ILi [P4/nmm, #129], temperature: 300, bands: hse06, carriers: holes, doping: 19 / phonons at Γ and the response to a field (r2SCAN+rVV10) / static permittivity, as AMSET was given it 5.2 / polar phonon's effective energy 41 meV
AgCl [P6₃/mmc, #194], temperature: 300, carriers: holes, doping: 19 / phonons at Γ and the response to a field (r2SCAN+rVV10) / static permittivity, as AMSET was given it 10.5 / polar phonon's effective energy 22 meV
BeGeHgSe₄ [I-4, #82] / phonons at Γ and the response to a field (r2SCAN+rVV10) / static permittivity, as AMSET was given it 12.8 / polar phonon's effective energy 17 meV
alpha-GeMg₂O₄, temperature: 300, bands: hse06, carriers: electrons, doping: 19 / phonons at Γ and the response to a field (r2SCAN) / static permittivity, as AMSET was given it 7.5 / polar phonon's effective energy 75 meV
MgGa2Te4 [I-4], temperature: 300, carriers: electrons, doping: 19 / phonons at Γ and the response to a field (r2SCAN+rVV10) / static permittivity, as AMSET was given it 10.2 / polar phonon's effective energy 25 meV
Be₂S₃Zn [Cc, #9] / phonons at Γ and the response to a field (r2SCAN) / static permittivity, as AMSET was given it 7.8 / polar phonon's effective energy 55 meV
Br₂CY₂ [P-3m1, #164] / phonons at Γ and the response to a field (r2SCAN+rVV10) / static permittivity, as AMSET was given it 24.6 / polar phonon's effective energy 46 meV
I-AuBr, temperature: 300, carriers: electrons, doping: 19 / phonons at Γ and the response to a field (r2SCAN+D4) / static permittivity, as AMSET was given it 5.4 / polar phonon's effective energy 12 meV
cubic Hf₃N₄ [I-43d, #220], temperature: 300, bands: hse06, carriers: electrons, doping: 19 / phonons at Γ and the response to a field (r2SCAN) / static permittivity, as AMSET was given it 41.0 / polar phonon's effective energy 73 meV
CaSnTe2 [R-3m], temperature: 300, carriers: holes, doping: 19 / phonons at Γ and the response to a field (r2SCAN+rVV10) / static permittivity, as AMSET was given it 38.4 / polar phonon's effective energy 18 meV
AgSe₂Sm [P3m1, #156], temperature: 300, carriers: holes, doping: 19 / phonons at Γ and the response to a field (PBEsol) / static permittivity, as AMSET was given it 17.0 / polar phonon's effective energy 23 meV
CuRb₂S₄Ta [Fddd, #70], temperature: 300, bands: hse06, carriers: holes, doping: 19 / phonons at Γ and the response to a field (r2SCAN) / static permittivity, as AMSET was given it 7.8 / polar phonon's effective energy 13 meV
BeN₂Sr₂ [I4/mmm, #139], temperature: 300, bands: hse06, carriers: holes, doping: 19 / phonons at Γ and the response to a field (r2SCAN+rVV10) / static permittivity, as AMSET was given it 15.4 / polar phonon's effective energy 50 meV
CuZn2AlS4 [I-4], temperature: 300, bands: hse06, carriers: holes, doping: 19 / phonons at Γ and the response to a field (r2SCAN) / static permittivity, as AMSET was given it 8.3 / polar phonon's effective energy 41 meV
bulk Janus 2H-MoSSe, temperature: 300, bands: hse06, carriers: holes, doping: 19 / phonons at Γ and the response to a field (r2SCAN+rVV10) / static permittivity, as AMSET was given it 12.7 / polar phonon's effective energy 35 meV
RbBrCl [I4/mmm] / phonons at Γ and the response to a field (r2SCAN+rVV10) / static permittivity, as AMSET was given it 8.3 / polar phonon's effective energy 17 meV